Calculated properties

Q: What does r2SCAN meta-GGA give for oxygen trapped by the aluminum vacancy in AuAl2 (Fm-3m) (O–Al coordination number 3, V_Al rearranged to V_Au + Au_Al) (remark: rough, from a coarse k-mesh)?
A: The defect relaxation volume is -4.7 Å³.

Q: What does r2SCAN meta-GGA give for a Cu_i center in 4H-SiC (energetically preferred configuration in each charge state) (remark: not checked against measurements)?
A: The relaxation volume in charge state +1 with the Fermi level at the valence band maximum is 10.3 Å³, the ΔV_rel (q = +1, EF = EC) is 10.6 Å³, the strain derivative of the defect formation energy, dE_f/dε, for biaxial tension in the (001) plane, q = +1, EF at the VBM is -301 meV/% and the strain derivative of the defect formation energy under uniaxial tension along [100], charge state +1, Fermi level at the VBM is -120 meV/%.

Q: What does HSE06 hybrid DFT give for W on In's site next to interstitial O in InGaZnO4 (P2/m) (with its cations ordered, in its lowest form at each charge) (remark: not checked against measurements)?
A: The relaxation volume in charge state +1 with the Fermi level at the valence band maximum is 9.7 Å³, the ΔV_rel (q = +1, EF = EC) is 13.4 Å³, the strain derivative of the defect formation energy, dE_f/dε, for biaxial tension in the (001) plane, q = +1, EF at the VBM is 59 meV/% and the strain derivative of the defect formation energy under uniaxial tension along [100], charge state +1, Fermi level at the VBM is -56 meV/%.

Task: estimate the DD-r²SCAN result for a Ti_Hf center in m-HfO2 (energetically preferred configuration in each charge state) (remark: not checked against measurements).
Answer: relaxation volume in charge state +1 with the Fermi level at the valence band maximum -5.8 Å³ and ΔV_rel (q = +1, EF = EC) -4.5 Å³

Task: estimate the r2SCAN meta-GGA result for an As_Al center in AlAs (energetically preferred configuration in each charge state) (remark: not checked against measurements).
Answer: relaxation volume in charge state +2 with the Fermi level at the valence band maximum 3.1 Å³, ΔV_rel (q = +2, EF = EC) -3.2 Å³, strain derivative of the defect formation energy, dE_f/dε, for biaxial tension in the (001) plane, q = +2, EF at the VBM -15 meV/% and strain derivative of the defect formation energy under uniaxial tension along [110], charge state +2, Fermi level at the VBM -7 meV/%

Task: estimate the r2SCAN meta-GGA result for Be on Co's site in fluorite-type CoSi2 (Fm-3m) (remark: not checked against measurements).
Answer: defect relaxation volume -0.4 Å³, slope of the defect formation energy versus biaxial strain in the (001) plane (tensile positive) 4 meV/% and dE_f/dε (uniaxial stress ∥ [100], tensile ε > 0) 1 meV/%

Q: What does DD-r²SCAN give for a Cl_i center in Si (in the lowest-lying minimum on its diffusion path) (remark: the same calculation in r2SCAN missed its lab check)?
A: The relaxation volume in charge state +1 with the Fermi level at the valence band maximum is 20.9 Å³ and the ΔV_rel (q = +1, EF = EC) is 18.2 Å³.

Q: What does r2SCAN meta-GGA give for the O_N–V_N pair in AlN (in the lowest-lying minimum on its diffusion path) (remark: the pair may not be bound; a rival form or path lies close; a doubtful electronic state; not checked against measurements)?
A: The relaxation volume in charge state +2 with the Fermi level at the valence band maximum is -0.6 Å³ and the ΔV_rel (q = +2, EF = EC) is 12.9 Å³.

Q: What does DFT (PBEsol) give for a He_i center in rock-salt ZrN (in the lowest-lying minimum on its diffusion path) (remark: not checked against measurements)?
A: The defect relaxation volume is 4.8 Å³.

Task: estimate the DD-r²SCAN result for a Cd_Al center in alpha-Al2O3 (energetically preferred configuration in each charge state) (remark: not checked against measurements).
Answer: relaxation volume in charge state +1 with the Fermi level at the valence band maximum 10.3 Å³ and ΔV_rel (q = +1, EF = EC) 18.3 Å³

Task: estimate the HSE06 hybrid DFT result for the O_i–O_i pair in bixbyite In2O3 (Ia-3) (energetically preferred configuration in each charge state) (remark: the pair may not be bound; not checked against measurements).
Answer: relaxation volume in charge state +2 with the Fermi level at the valence band maximum 18.2 Å³, ΔV_rel (q = +2, EF = EC) 30.1 Å³, lower bound over defect orientations of the formation energy change per unit tensile biaxial strain in the (001) plane, charge +2, Fermi level at VBM -250 meV/%, maximum dE_f/dε over defect orientations for biaxial tensile strain in the (001) plane, q = +2, EF at the VBM -115 meV/%, minimum ∂E_form/∂ε over orientations, uniaxial tension along [110] with lateral relaxation, charge state +2, Fermi level at Ev -129 meV/% and strain coefficient of the formation energy (tension positive) for uniaxial loading along [110] with free lateral relaxation, most positive over orientations, charge +2, Fermi level at EV -7 meV/%

Q: What does DD-r²SCAN give for a Cl_O center in monoclinic ZrO2 (energetically preferred configuration in each charge state) (remark: not checked against measurements)?
A: The relaxation volume in charge state -1 with the Fermi level at the valence band maximum is 7.1 Å³, the ΔV_rel (q = -1, EF = EC) is 6.8 Å³, the strain derivative of the defect formation energy, dE_f/dε, for biaxial tension in the (001) plane, q = -1, EF at the VBM is -293 meV/% and the strain derivative of the defect formation energy under uniaxial tension along [100], charge state -1, Fermi level at the VBM is -63 meV/%.